Calculated properties

LTA-type zeolite silicon dioxide, (110) slab by DFT-r2SCAN -> surface energy γ 0.8 J/m2 [measured: SiO2 (amorphous): mean surface energy 0.26 J/m² (296 K, total surface energy (enthalpy), heat of solution)]
BaAuGa (P213), (210) surface by r2SCAN+rVV10 -> surface energy γ 0.9 J/m2
ScFeGe (P-62m), (30-31) slab by DFT-r2SCAN -> surface energy γ 1.7 J/m2
Nb14S5 (Pnma), (103) slab by DFT-r2SCAN -> surface energy γ 1.7 J/m2
TbBiO2Cl2 (P4/nmm), (001) slab by r2SCAN+rVV10 -> surface energy γ 0.2 J/m2
Tb2Ir2Cu (Immm), (112) slab by DFT-r2SCAN -> surface energy γ 1.4 J/m2
Cs3(SH)S (P21/c), (130) slab by r2SCAN+rVV10 (remark: perhaps lowered by a distortion) -> surface energy γ 0.2 J/m2
HgCdO2 (R-3m), (11-20) slab by DFT-r2SCAN -> surface energy γ 0.6 J/m2